DFT results

r²SCAN+rVV10 run on clean (111) facet of Cu, reaction [C4H10N]* + Hf(NMe2)4 → NMe2* + [C4H10N]Hf(NMe2)3 (Hf(NMe2)4 = tetrakis(dimethylamido)hafnium) at a full inhibitor layer of butylamine (bound by BuNH2 → C4H10N* + ½ H2; 6.1 per nm²), less one molecule per cell,, slab cell with a surface area of 1.48 nm² (remark: an inhibitor lifts off the surface, over an unknown barrier; includes a rearrangement of the surface) finished: Bader charge of the reacting Cu atom at the transition state = -0.04 e, Bader charge of the reacting Hf atom at the transition state = 2.44 e